Computed values

ThNiSi [I4_1md] / PBEsol with spin–orbit coupling / ħΩ_p 2.9 eV / root-mean-square Fermi velocity 0.25 ×10⁶ m/s / ħω_ln 13 meV / root-mean-square phonon energy ħω_2 weighted by electron–phonon coupling 18 meV / electron-phonon coupling constant λ times mean square phonon energy 210 meV² / energy below which phonons contribute 50% of the EPC constant λ 11 meV
FeSi-type ZrSb / r2SCAN meta-GGA / ħΩ_p 3.8 eV / root-mean-square Fermi velocity 0.54 ×10⁶ m/s / density of states at the Fermi level for both spins 0.44 per eV per atom / λe-ph 0.29 / transport electron-phonon coupling constant 0.30 / phonon energy at which the cumulative transport electron-phonon coupling reaches half its total 18 meV
CaPb3 [Pm-3m] / PBEsol with spin–orbit coupling / ħΩ_p 3.5 eV / root-mean-square Fermi velocity 0.70 ×10⁶ m/s / density of states at the Fermi level for both spins 0.27 per eV per atom / λe-ph 0.42 / transport electron-phonon coupling constant 0.43 / phonon energy at which the cumulative transport electron-phonon coupling reaches half its total 6.8 meV
HfCo2Si2 [I4/mmm] / PBEsol with spin–orbit coupling / ħΩ_p 4.4 eV / root-mean-square Fermi velocity 0.47 ×10⁶ m/s / ħω_ln 21 meV / root-mean-square phonon energy ħω_2 weighted by electron–phonon coupling 30 meV / electron-phonon coupling constant λ times mean square phonon energy 190 meV² / energy below which phonons contribute 50% of the EPC constant λ 19 meV
YNiGe2 [Cmcm] / r2SCAN meta-GGA / ħΩ_p 4.6 eV / root-mean-square Fermi velocity 0.58 ×10⁶ m/s / density of states at the Fermi level for both spins 0.43 per eV per atom / λe-ph 0.51 / transport electron-phonon coupling constant 0.52 / phonon energy at which the cumulative transport electron-phonon coupling reaches half its total 15 meV
C40 TaSi2 [P6222] / PBEsol with spin–orbit coupling / ħΩ_p 3.5 eV / root-mean-square Fermi velocity 0.43 ×10⁶ m/s / density of states at the Fermi level for both spins 0.36 per eV per atom / λe-ph 0.40 / transport electron-phonon coupling constant 0.38 / phonon energy at which the cumulative transport electron-phonon coupling reaches half its total 20 meV; vs experiment: plasma energy = 3.45 eV (optical)
YNiBC [P4/nmm] / r2SCAN meta-GGA / ħω_p,a 3.5 eV / c-axis plasma frequency 3.2 eV
orthorhombic Mo2NiB2 / r2SCAN meta-GGA / ħΩ_p 3.4 eV / root-mean-square Fermi velocity 0.37 ×10⁶ m/s / density of states at the Fermi level for both spins 0.32 per eV per atom / λe-ph 0.25 / transport electron-phonon coupling constant 0.26 / phonon energy at which the cumulative transport electron-phonon coupling reaches half its total 27 meV
beta1-Ni3Si / r2SCAN meta-GGA / ħΩ_p 2.0 eV / root-mean-square Fermi velocity 0.16 ×10⁶ m/s / density of states at the Fermi level for both spins 0.59 per eV per atom / λe-ph 0.13 / transport electron-phonon coupling constant 0.15 / phonon energy at which the cumulative transport electron-phonon coupling reaches half its total 19 meV
NiAs-type PdSb / r2SCAN meta-GGA / ħω_p,a 6.9 eV / c-axis plasma frequency 6.8 eV
ZrIn3 [I4/mmm] / r2SCAN meta-GGA / ħΩ_p 4.5 eV / root-mean-square Fermi velocity 0.73 ×10⁶ m/s / density of states at the Fermi level for both spins 0.32 per eV per atom / λe-ph 0.23 / transport electron-phonon coupling constant 0.24 / phonon energy at which the cumulative transport electron-phonon coupling reaches half its total 13 meV
La2RhSi3 [P6/mmm] / r2SCAN meta-GGA / ħΩ_p 2.7 eV / root-mean-square Fermi velocity 0.43 ×10⁶ m/s / ħω_ln 17 meV / root-mean-square phonon energy ħω_2 weighted by electron–phonon coupling 22 meV / electron-phonon coupling constant λ times mean square phonon energy 140 meV² / energy below which phonons contribute 50% of the EPC constant λ 16 meV
Mg8Rh4B [Fd-3m] / r2SCAN meta-GGA / ħΩ_p 3.8 eV / root-mean-square Fermi velocity 0.48 ×10⁶ m/s / density of states at the Fermi level for both spins 0.41 per eV per atom / λe-ph 0.40 / transport electron-phonon coupling constant 0.40 / phonon energy at which the cumulative transport electron-phonon coupling reaches half its total 12 meV
Zr10Ge7 [P-31m] / r2SCAN meta-GGA / ħΩ_p 2.5 eV / root-mean-square Fermi velocity 0.32 ×10⁶ m/s / density of states at the Fermi level for both spins 0.46 per eV per atom / λe-ph 0.33 / transport electron-phonon coupling constant 0.35 / phonon energy at which the cumulative transport electron-phonon coupling reaches half its total 17 meV
Sr2Sn2AsP [P4mm] / PBEsol with spin–orbit coupling / ħω_p,a 4.7 eV / c-axis plasma frequency 2.1 eV
C15 ZrZn2 [Fd-3m] / DFT (PBEsol) / spin-resolved plasma frequency (majority channel) 2.5 eV / majority-spin electronic density of states N_↑(EF) 0.14 per eV per atom / majority-spin electron–phonon coupling constant λ 0.25 / majority-spin transport electron-phonon coupling constant 0.26 / ħω_p (minority spin) 2.9 eV / Fermi-level DOS of minority-spin electrons 0.61 per eV per atom